Relaxed structures from a DFT study of Si on C's site near the interface of SiO2 on 4H-SiC(1-100)

They can include metastable forms and reference structures, such as a clean host or a free molecule. Learned potentials proposed many of the starting structures, and made any amorphous part.

A periodic cell (C79H4O69Si113, charge +1, net moment 1 μB), relaxed in r2SCAN:
265
Lattice="12.3112 0 0 0 10.0772 0 -0.1149 0.7693 25.09" pbc="T T T"
C 4.597 7.214 0.149
Si 7.617 5.183 0.194
Si 4.524 5.301 0.176
C 7.749 7.089 0.199
C 1.485 7.208 0.234
H 3.03 10.06 0.17
Si 10.746 5.169 0.348
Si 1.476 5.318 0.311
C 10.734 7.061 0.365
Si 6.154 7.797 1.049
Si 6.088 2.715 1.134
Si 3.022 2.809 1.133
C 6.067 4.6 1.057
C 9.149 4.567 1.127
Si 3.049 7.792 1.125
Si 9.179 2.723 1.221
Si 12.29 2.679 1.156
C 12.297 4.565 1.173
C 3.029 4.703 1.185
Si 9.205 7.785 1.188
Si 12.274 7.789 1.175
C 3.037 9.66 1.193
C 6.159 9.68 1.154
C 9.186 9.68 1.171
C 12.228 9.667 1.187
Si 1.492 0.224 2.037
Si 4.586 0.232 2.019
C 1.521 2.117 2.034
C 4.546 2.13 2.01
Si 7.658 0.218 2.081
Si 10.716 0.215 2.088
C 7.626 2.113 2.063
C 10.737 2.109 2.068
Si 6.1 5.247 2.875
Si 9.173 5.242 2.909
Si 12.276 5.233 2.945
Si 3.037 5.283 2.947
C 6.137 7.146 2.851
C 9.197 7.139 2.94
C 12.277 7.134 2.937
C 3.045 7.17 2.915
Si 1.504 2.74 3.817
Si 4.562 2.743 3.8
Si 7.642 2.737 3.823
Si 10.732 2.735 3.829
C 1.504 4.63 3.843
C 4.575 4.633 3.809
C 7.637 4.625 3.796
C 10.719 4.623 3.81
Si 1.504 7.781 3.818
Si 4.592 7.786 3.779
Si 7.653 7.768 3.802
Si 10.737 7.765 3.825
C 1.491 9.669 3.819
C 4.586 9.673 3.803
C 7.659 9.656 3.841
C 10.726 9.654 3.848
Si 3.038 0.22 4.695
Si 6.116 0.221 4.702
Si 9.193 0.215 4.727
Si 12.269 0.22 4.714
C 3.034 2.117 4.706
C 6.104 2.114 4.692
C 9.19 2.112 4.715
C 12.271 2.116 4.71
Si 1.495 5.263 5.615
Si 4.575 5.263 5.584
Si 7.65 5.261 5.573
Si 10.724 5.261 5.584
C 1.5 7.158 5.606
C 4.584 7.16 5.574
C 7.654 7.153 5.581
C 10.732 7.151 5.6
Si 3.029 2.747 6.477
Si 6.113 2.74 6.457
Si 9.195 2.74 6.486
Si 12.261 2.744 6.48
C 3.038 4.638 6.51
C 6.113 4.627 6.456
C 9.193 4.63 6.474
C 12.252 4.632 6.489
Si 3.044 7.782 6.481
Si 6.122 7.783 6.464
Si 9.192 7.78 6.477
Si 12.264 7.781 6.488
C 3.034 9.671 6.48
C 6.12 9.669 6.478
C 9.199 9.667 6.502
C 12.266 9.669 6.494
Si 4.58 0.226 7.347
C 4.576 2.122 7.336
Si 1.49 0.232 7.366
Si 10.736 0.227 7.39
C 1.48 2.127 7.367
C 7.65 2.116 7.357
C 10.736 2.125 7.396
Si 7.658 10.3 7.37
Si 6.121 5.261 8.214
Si 9.197 5.264 8.248
C 6.134 7.152 8.238
Si 3.04 5.272 8.3
Si 12.238 5.264 8.262
C 3.043 7.165 8.283
C 9.192 7.158 8.256
C 12.251 7.155 8.276
Si 1.466 2.741 9.141
Si 4.582 2.746 9.091
Si 7.649 2.742 9.123
C 7.651 4.63 9.09
Si 1.477 7.798 9.135
Si 4.618 7.782 9.128
Si 7.662 7.786 9.144
C 1.477 9.673 9.147
C 4.594 9.654 9.114
Si 10.733 2.75 9.181
C 1.457 4.636 9.158
C 4.612 4.64 9.163
C 10.713 4.641 9.21
Si 10.708 7.786 9.165
C 7.666 9.671 9.152
C 10.741 9.675 9.177
C 3.034 2.044 9.893
C 6.093 2.108 9.974
C 9.182 2.113 10.024
Si 3.049 10.243 9.976
Si 6.116 10.303 10.004
C -0.038 2.14 10.12
Si -0.042 10.314 10.084
Si 9.204 10.309 10.051
Si 7.677 5.265 10.832
Si 1.285 5.358 10.902
C 1.452 7.227 10.929
C 4.674 7.201 10.929
C 7.669 7.167 10.933
Si 4.816 5.326 10.954
Si 10.676 5.289 11.015
C 10.678 7.182 10.971
Si 3.01 2.467 11.646
Si 6.05 2.707 11.728
Si 3.083 7.762 11.732
Si 9.195 2.71 11.793
C 9.122 4.586 11.777
Si 12.212 7.824 11.798
Si 6.177 7.86 11.831
C 3.07 9.632 11.785
C 6.135 9.722 11.783
Si -0.052 2.766 11.942
C 6.28 4.575 11.851
Si 9.158 7.851 11.867
C -0.049 9.67 11.892
C 9.212 9.725 11.852
Si 3.02 4.637 11.995
C 12.176 4.684 11.985
C 7.596 2.142 12.637
C 1.535 2.007 12.739
C 4.516 2.113 12.677
C 10.701 2.11 12.744
Si 1.544 10.187 12.718
Si 4.602 10.297 12.714
Si 7.646 10.361 12.689
Si 10.745 10.318 12.819
O 8.728 4.978 13.156
O 3.228 7.136 13.262
O 12.096 7.161 13.303
Si 7.187 4.469 13.5
O 6.366 7.523 13.463
O 8.964 7.586 13.502
Si -0.059 5.576 13.649
H 10.631 2.524 13.759
O 7.338 2.867 13.892
O 1.998 2.632 13.978
Si 3.622 3.048 14.097
H 4.602 9.759 14.093
O 1.766 9.464 14.184
O 7.607 9.741 14.206
Si 7.649 8.109 14.332
O 1.39 5.526 14.391
Si 2.881 6.045 14.382
O 10.875 9.81 14.391
O 3.8 4.708 14.611
O 6.534 5.108 14.803
O 11.3 5.068 14.854
O 4.101 2.257 15.409
Si 1.75 8.765 15.612
O 2.89 7.294 15.687
O 7.644 7.787 15.917
O 0.239 8.329 15.946
Si 11.217 9.325 15.903
O 11.14 3 16.45
Si 11.431 4.597 16.404
Si 6.262 4.99 16.382
O 9.968 8.621 16.615
O 5.218 6.218 16.672
O 2.377 9.765 16.689
O 11.663 10.567 16.828
Si 4.284 2.779 16.912
O 5.654 3.616 16.977
O 7.699 5.074 17.036
Si 4.116 7.311 16.953
O 4.688 8.827 17.032
O 0.605 4.822 17.066
Si 8.502 8.289 17.236
O 3.127 3.836 17.31
O 10.336 5.373 17.287
Si 11.823 1.937 17.47
O 1.081 2.317 17.67
Si 3.676 9.981 17.66
O 4.268 1.394 17.765
Si 1.622 3.837 17.884
Si 8.899 5.441 18.022
O 7.767 9.568 17.961
O 3.208 7.026 18.241
O 8.646 7.044 18.304
O 11.17 2.104 18.929
O 3.259 9.515 19.147
O 8.851 4.305 19.183
O 1.744 4.27 19.422
Si 8.01 10.149 19.5
Si 3.325 7.949 19.596
O 9.594 9.762 19.597
O 7.863 1.728 19.79
O 4.814 7.677 20.136
Si 8.542 3.183 20.345
O 11.663 8.101 20.344
Si 11.309 2.104 20.549
O 2.052 7.591 20.476
O 7 9.248 20.453
Si 10.659 9.334 20.738
Si 1.178 4.302 20.934
O 11.555 10.656 21.04
O 9.905 2.704 21.071
O 0.186 3.039 21.106
O 0.374 5.709 21.103
Si 0.579 7.316 21.097
Si 6.103 8.007 21.074
O 6.92 6.615 21.245
O 7.798 4.123 21.477
O 9.639 8.963 21.923
O 2.44 4.134 21.963
Si 7.803 5.606 22.181
O 9.229 6.414 22.352
O 5.457 8.322 22.51
O 0.598 7.917 22.579
Si 9.35 7.888 23.064
O 2.924 8.978 23.099
Si 2.745 4.519 23.506
Si 1.396 8.815 23.644
Si 4.462 8.937 23.606
O 7.305 5.457 23.727
O 0.761 10.329 23.679
O 4.971 10.497 23.717
O 4.094 5.434 23.756
O 7.639 0.922 23.851
O 10.488 0.897 23.878
O 1.459 5.441 23.903
O 7.969 8.244 23.887
H 10.693 5.515 24.03
O 10.627 8.147 24.035
Si 6.162 1.136 24.547
Si 11.976 1.066 24.559
Si 9.063 1.232 24.592
O 2.855 3.275 24.579
O 5.943 2.745 24.744
O -0.098 2.685 24.764
O 9.073 2.854 24.808

A periodic cell (C79H4O69Si113, charge +2), relaxed in r2SCAN:
265
Lattice="12.3112 0 0 0 10.0772 0 -0.1149 0.7693 25.09" pbc="T T T"
Si 7.625 5.176 0.199
Si 4.532 5.291 0.177
C 7.757 7.081 0.201
C 1.492 7.197 0.233
C 4.604 7.205 0.152
H 3.037 10.049 0.169
Si 10.754 5.159 0.348
Si 1.483 5.307 0.31
C 10.742 7.051 0.363
Si 6.162 7.788 1.049
Si 6.096 2.705 1.135
Si 3.03 2.798 1.131
C 6.075 4.59 1.061
C 9.159 4.557 1.132
Si 3.056 7.781 1.124
Si 9.188 2.713 1.222
Si 12.298 2.668 1.156
C -0.007 4.554 1.175
C 3.036 4.692 1.187
Si 9.214 7.776 1.187
Si 12.282 7.778 1.173
C 3.044 9.649 1.193
C 6.167 9.671 1.154
C 9.195 9.671 1.172
C 12.236 9.656 1.187
Si 1.499 0.214 2.035
Si 4.594 0.222 2.016
C 1.529 2.106 2.036
C 4.553 2.119 2.011
Si 7.666 0.207 2.079
Si 10.725 0.205 2.087
C 7.635 2.103 2.065
C 10.746 2.099 2.072
Si 6.109 5.236 2.877
Si 9.185 5.232 2.913
Si 12.286 5.222 2.946
Si 3.045 5.271 2.948
C 6.146 7.135 2.853
C 9.207 7.128 2.942
C 12.286 7.122 2.938
C 3.053 7.159 2.917
Si 1.512 2.729 3.816
Si 4.571 2.731 3.799
Si 7.653 2.725 3.822
Si 10.743 2.724 3.83
C 4.583 4.622 3.814
C 7.647 4.613 3.8
C 10.733 4.611 3.821
Si 1.512 7.77 3.815
Si 4.601 7.774 3.776
Si 7.663 7.757 3.799
Si 10.747 7.753 3.824
C 7.669 9.644 3.841
C 10.736 9.642 3.849
C 1.499 9.657 3.82
C 4.594 9.662 3.803
C 1.512 4.619 3.85
Si 3.046 0.209 4.69
Si 6.125 0.209 4.696
Si 9.203 0.203 4.723
Si 12.277 0.208 4.712
C 3.042 2.106 4.709
C 6.113 2.101 4.692
C 9.201 2.1 4.717
C 12.281 2.105 4.716
Si 7.663 5.248 5.574
Si 10.739 5.248 5.594
Si 1.506 5.252 5.62
Si 4.585 5.252 5.586
C 1.508 7.146 5.608
C 4.593 7.148 5.575
C 7.666 7.139 5.583
C 10.743 7.138 5.603
Si 3.038 2.736 6.475
Si 6.125 2.727 6.451
Si 9.207 2.726 6.485
Si 12.272 2.732 6.484
C 3.047 4.626 6.522
C 6.125 4.613 6.46
C 9.207 4.616 6.483
C 12.271 4.62 6.517
Si 3.053 7.77 6.474
Si 6.133 7.77 6.458
Si 9.203 7.766 6.475
Si 12.273 7.767 6.485
C 3.041 9.66 6.48
C 6.13 9.656 6.476
C 9.209 9.653 6.502
C 12.275 9.656 6.495
C 4.587 2.108 7.332
Si 4.59 10.29 7.335
C 1.489 2.116 7.376
C 7.662 2.1 7.356
C 10.747 2.111 7.405
Si 1.497 10.297 7.36
Si 7.669 10.285 7.363
Si 10.745 10.29 7.387
Si 6.138 5.248 8.211
C 6.145 7.138 8.238
Si 9.211 5.25 8.252
Si 3.053 5.261 8.307
Si 12.257 5.252 8.294
C 9.203 7.142 8.26
C 12.258 7.14 8.28
C 3.051 7.152 8.284
Si 1.473 2.729 9.145
Si 4.599 2.731 9.077
Si 7.666 2.725 9.115
C 7.665 4.613 9.098
Si 1.482 7.783 9.124
Si 4.629 7.771 9.114
Si 7.673 7.768 9.141
C 4.601 9.642 9.107
C 1.483 9.659 9.145
C 7.677 9.652 9.149
Si 10.742 2.734 9.187
C 1.496 4.622 9.228
C 4.624 4.624 9.165
C 10.725 4.625 9.233
Si 10.715 7.77 9.166
C 10.749 9.659 9.177
C 3.047 2.043 9.887
C 6.106 2.085 9.96
C 9.192 2.098 10.031
Si 3.057 10.234 9.956
Si 6.127 10.28 9.988
Si 9.211 10.292 10.046
C -0.026 2.126 10.135
Si -0.038 10.298 10.077
Si 7.69 5.244 10.839
Si 4.847 5.314 10.927
C 7.676 7.143 10.935
C 1.451 7.209 10.921
C 4.681 7.185 10.923
Si 10.676 5.273 11.036
Si 1.306 5.351 10.982
C 10.682 7.162 10.981
Si 3.012 2.443 11.629
Si 6.078 2.676 11.7
Si 3.077 7.765 11.674
Si 9.203 2.693 11.8
C 6.282 4.544 11.846
C 9.121 4.571 11.811
Si 6.188 7.832 11.828
Si 12.213 7.808 11.795
C 3.069 9.616 11.761
C 6.144 9.691 11.77
C 9.215 9.703 11.846
Si 9.16 7.832 11.869
C -0.053 9.648 11.885
Si -0.049 2.747 11.958
C 12.181 4.669 12.022
Si 3.113 4.628 12.079
C 4.535 2.047 12.63
C 7.604 2.114 12.629
C 1.548 1.964 12.722
Si 1.537 10.156 12.689
Si 4.608 10.24 12.681
Si 7.652 10.337 12.677
C 10.707 2.089 12.754
Si 10.74 10.297 12.813
O 8.697 4.952 13.193
O 3.151 7.15 13.212
O 12.127 7.155 13.311
Si 7.155 4.424 13.51
O 6.365 7.495 13.466
O 8.962 7.57 13.506
Si 12.215 5.572 13.679
H 10.628 2.493 13.773
O 7.321 2.821 13.886
O 3.631 4.705 13.878
O 2.07 2.508 14
Si 3.68 2.882 14.024
H 4.589 9.735 14.074
O 1.76 9.473 14.176
O 7.599 9.729 14.196
Si 7.646 8.1 14.332
Si 2.785 6.144 14.366
O 10.85 9.785 14.382
O 1.356 5.502 14.452
O 6.377 4.979 14.795
O 11.25 5.105 14.881
O 4.321 2.494 15.4
Si 1.698 8.817 15.615
O 2.875 7.304 15.666
O 7.625 7.798 15.92
O 0.208 8.338 15.949
Si 11.181 9.338 15.905
Si 11.392 4.63 16.433
Si 6.257 5.013 16.4
O 11.115 3.031 16.451
O 5.181 6.245 16.584
O 9.942 8.642 16.634
O 2.348 9.795 16.689
O 11.663 0.519 16.783
O 7.736 5.135 16.926
Si 4.119 7.358 16.935
Si 4.296 2.887 16.959
O 4.67 8.881 16.981
O 0.565 4.869 17.088
O 5.645 3.728 17.182
O 3.072 3.921 17.174
Si 8.471 8.308 17.248
O 10.322 5.407 17.334
Si 11.816 1.959 17.45
O 1.077 2.353 17.625
Si 3.659 10.023 17.646
O 4.198 1.459 17.713
Si 1.601 3.876 17.86
Si 8.865 5.464 18.021
O 7.74 9.586 17.969
O 3.22 7.073 18.221
O 8.592 7.059 18.314
O 11.178 2.098 18.911
O 8.754 4.305 19.146
O 3.287 9.554 19.135
O 1.806 4.259 19.4
Si 8.003 10.155 19.515
Si 3.34 7.985 19.594
O 9.586 9.763 19.593
O 7.851 1.73 19.801
O 4.826 7.695 20.119
Si 8.519 3.192 20.34
O 11.669 8.12 20.339
Si 11.31 2.122 20.533
O 2.055 7.637 20.452
O 7.002 9.25 20.466
Si 10.656 9.345 20.739
Si 1.208 4.308 20.912
O 9.912 2.749 21.03
O 11.539 10.677 21.038
O 0.201 3.054 21.063
O 0.409 5.72 21.05
Si 0.588 7.33 21.082
Si 6.109 8.005 21.081
O 6.919 6.611 21.242
O 7.792 4.125 21.481
O 9.641 8.963 21.924
O 2.453 4.135 21.954
Si 7.803 5.608 22.186
O 9.231 6.413 22.348
O 5.452 8.307 22.51
O 0.61 7.901 22.574
Si 9.356 7.885 23.065
O 2.929 8.97 23.099
Si 2.754 4.511 23.505
Si 1.401 8.804 23.643
Si 4.466 8.929 23.611
O 7.311 5.454 23.731
O 0.763 10.316 23.674
O 4.98 10.487 23.717
O 4.102 5.425 23.757
O 7.647 0.914 23.85
O 10.494 0.889 23.877
O 1.465 5.429 23.901
O 7.974 8.237 23.889
H 10.697 5.503 24.03
O 10.635 8.139 24.033
Si 6.17 1.127 24.546
Si 11.982 1.055 24.557
Si 9.071 1.224 24.593
O 2.862 3.266 24.577
O 5.951 2.736 24.746
O -0.09 2.674 24.765
O 9.081 2.846 24.81

A periodic cell (C79H4O69Si113, charge +3, net moment 1 μB), relaxed in r2SCAN:
265
Lattice="12.3112 0 0 0 10.0772 0 -0.1149 0.7693 25.09" pbc="T T T"
C 4.624 7.201 0.148
Si 7.623 5.145 0.178
Si 4.532 5.285 0.17
C 7.799 7.057 0.153
C 1.488 7.197 0.229
H 3.041 10.051 0.165
Si 10.746 5.126 0.333
Si 1.486 5.304 0.304
C 10.734 7.025 0.326
Si 6.097 2.701 1.134
Si 3.031 2.799 1.125
C 6.078 4.589 1.056
C 9.157 4.551 1.13
Si 3.059 7.785 1.132
Si 6.155 7.801 1.079
Si 9.187 2.704 1.225
Si 12.3 2.667 1.153
C 12.304 4.558 1.17
C 3.038 4.694 1.185
Si 9.213 7.81 1.221
Si 12.292 7.797 1.186
C 3.049 9.651 1.189
C 6.177 9.671 1.152
C 9.201 9.676 1.169
C 12.236 9.662 1.182
Si 1.504 0.219 2.038
Si 4.593 0.225 2.021
C 1.53 2.11 2.033
C 4.555 2.12 2.008
Si 7.666 0.214 2.09
Si 10.732 0.214 2.096
C 7.636 2.103 2.067
C 10.748 2.103 2.071
Si 6.111 5.234 2.878
Si 9.184 5.228 2.913
Si 12.284 5.223 2.946
Si 3.046 5.272 2.948
C 6.152 7.136 2.856
C 9.207 7.129 2.935
C 12.28 7.124 2.932
C 3.054 7.161 2.916
Si 1.513 2.732 3.819
Si 4.572 2.733 3.801
Si 7.654 2.727 3.828
Si 10.744 2.727 3.836
C 1.511 4.623 3.846
C 4.584 4.624 3.811
C 7.649 4.616 3.799
C 10.732 4.615 3.818
Si 1.514 7.775 3.821
Si 4.598 7.779 3.787
Si 7.661 7.763 3.816
Si 10.75 7.762 3.838
C 7.672 9.646 3.842
C 10.737 9.646 3.849
C 1.5 9.66 3.817
C 4.597 9.664 3.802
Si 3.047 0.213 4.697
Si 6.125 0.213 4.704
Si 9.204 0.208 4.734
Si 12.28 0.213 4.72
C 3.043 2.109 4.707
C 6.114 2.104 4.692
C 9.202 2.103 4.718
C 12.282 2.109 4.715
Si 7.663 5.249 5.581
Si 1.505 5.254 5.623
Si 4.585 5.253 5.59
Si 10.739 5.25 5.6
C 1.507 7.148 5.605
C 7.668 7.141 5.585
C 10.742 7.14 5.603
C 4.594 7.15 5.575
Si 3.038 2.739 6.479
Si 6.126 2.729 6.458
Si 9.208 2.729 6.492
Si 12.272 2.735 6.49
C 3.047 4.629 6.519
C 6.125 4.616 6.459
C 9.207 4.618 6.483
C 12.271 4.623 6.516
Si 3.053 7.773 6.48
Si 6.132 7.773 6.465
Si 9.204 7.77 6.485
Si 12.274 7.771 6.492
C 3.042 9.662 6.478
C 6.131 9.659 6.476
C 9.21 9.656 6.503
C 12.276 9.659 6.495
C 4.587 2.111 7.332
Si 4.59 10.293 7.341
C 1.49 2.119 7.376
C 7.663 2.103 7.357
C 10.748 2.114 7.405
Si 1.498 10.3 7.366
Si 7.669 10.288 7.37
Si 10.746 10.293 7.394
Si 6.138 5.25 8.216
C 6.145 7.14 8.237
Si 3.053 5.264 8.311
Si 9.212 5.252 8.259
Si 12.258 5.254 8.3
C 9.204 7.144 8.261
C 12.258 7.143 8.279
C 3.051 7.154 8.281
Si 4.599 2.733 9.082
Si 7.666 2.727 9.121
C 7.665 4.615 9.098
Si 1.482 7.785 9.128
Si 4.629 7.773 9.118
Si 7.673 7.771 9.145
C 4.601 9.644 9.107
C 1.484 9.662 9.146
C 7.677 9.655 9.149
Si 1.473 2.731 9.151
Si 10.743 2.737 9.193
C 1.496 4.625 9.228
C 4.624 4.626 9.164
C 10.725 4.628 9.233
Si 10.716 7.773 9.171
C 10.749 9.662 9.178
C 3.047 2.045 9.888
C 6.105 2.087 9.96
C 9.193 2.101 10.033
Si 3.057 10.236 9.961
Si 6.127 10.283 9.992
C -0.026 2.129 10.136
Si -0.037 10.301 10.082
Si 9.211 10.295 10.051
Si 7.69 5.246 10.843
Si 4.846 5.316 10.93
C 7.676 7.145 10.934
C 1.451 7.211 10.921
C 4.68 7.187 10.921
Si 10.676 5.275 11.04
Si 1.307 5.353 10.986
C 10.682 7.164 10.98
Si 3.012 2.445 11.633
Si 6.077 2.677 11.704
Si 3.077 7.767 11.678
Si 9.203 2.695 11.805
C 6.282 4.546 11.846
C 9.12 4.573 11.814
Si 6.187 7.834 11.828
Si 12.213 7.811 11.797
C 3.069 9.617 11.762
C 6.143 9.693 11.77
C 9.215 9.706 11.847
Si 9.16 7.835 11.87
C -0.053 9.65 11.886
Si -0.049 2.749 11.963
C 12.181 4.671 12.022
Si 3.113 4.629 12.083
C 4.535 2.049 12.632
C 7.604 2.115 12.631
C 1.547 1.965 12.724
Si 1.537 10.158 12.693
Si 4.608 10.242 12.684
Si 7.651 10.338 12.681
C 10.707 2.091 12.756
Si 10.739 10.299 12.816
O 8.695 4.955 13.194
O 3.152 7.148 13.213
O 12.125 7.158 13.311
Si 7.153 4.426 13.513
O 6.363 7.492 13.463
O 8.961 7.569 13.504
Si 12.214 5.575 13.68
H 10.629 2.494 13.775
O 7.318 2.823 13.887
O 3.629 4.705 13.878
O 2.07 2.51 14
Si 3.68 2.881 14.029
H 4.59 9.734 14.075
O 1.76 9.471 14.176
O 7.597 9.726 14.197
Si 7.644 8.097 14.329
Si 2.785 6.145 14.37
O 10.85 9.784 14.383
O 1.356 5.503 14.45
O 6.367 4.98 14.795
O 11.247 5.106 14.877
O 4.32 2.49 15.404
Si 1.696 8.817 15.617
O 2.877 7.301 15.671
O 7.622 7.787 15.915
O 0.207 8.337 15.949
Si 11.179 9.334 15.905
O 11.115 3.029 16.446
Si 11.393 4.628 16.427
Si 6.255 5.008 16.401
O 5.181 6.241 16.595
O 9.94 8.634 16.631
O 2.347 9.795 16.69
O 11.656 0.514 16.79
O 7.739 5.125 16.918
Si 4.116 7.353 16.941
Si 4.298 2.883 16.963
O 4.667 8.876 16.993
O 0.566 4.867 17.081
O 5.648 3.724 17.186
O 3.074 3.917 17.18
Si 8.469 8.297 17.239
O 10.326 5.404 17.334
Si 11.815 1.957 17.445
O 1.074 2.35 17.627
Si 3.656 10.022 17.648
O 4.199 1.456 17.719
Si 1.599 3.874 17.855
Si 8.866 5.458 18.011
O 7.735 9.575 17.961
O 3.216 7.069 18.23
O 8.589 7.052 18.311
O 11.173 2.101 18.907
O 8.755 4.303 19.143
O 3.278 9.554 19.139
O 1.793 4.262 19.397
Si 7.999 10.149 19.496
Si 3.331 7.987 19.594
O 9.583 9.761 19.587
O 7.845 1.722 19.785
O 4.812 7.699 20.139
Si 8.515 3.178 20.319
O 11.67 8.117 20.333
Si 11.306 2.125 20.525
O 2.056 7.642 20.473
O 7.009 9.244 20.464
Si 10.664 9.35 20.715
Si 1.2 4.307 20.905
O 9.901 2.737 21.028
O 11.539 10.678 21.034
O 0.19 3.057 21.07
O 0.405 5.721 21.064
Si 0.586 7.329 21.082
Si 6.108 8.005 21.07
O 6.919 6.608 21.235
O 7.777 4.103 21.468
O 2.449 4.131 21.949
O 9.657 8.956 21.916
Si 7.787 5.581 22.159
O 9.225 6.388 22.335
O 5.49 8.308 22.523
O 0.583 7.907 22.582
Si 9.352 7.859 23.014
O 2.938 8.949 23.097
Si 2.753 4.509 23.492
Si 1.407 8.804 23.632
Si 4.478 8.928 23.6
O 7.309 5.441 23.713
O 0.775 10.318 23.676
O 4.977 10.488 23.719
O 7.651 0.903 23.848
O 4.102 5.426 23.752
O 10.499 0.883 23.875
O 1.467 5.433 23.897
O 8.001 8.239 23.904
H 10.693 5.487 24.01
O 10.585 8.149 24.055
Si 6.173 1.128 24.538
Si 11.989 1.062 24.548
Si 9.075 1.226 24.581
O 2.863 3.268 24.573
O 5.959 2.735 24.744
O -0.091 2.678 24.76
O 9.082 2.845 24.808
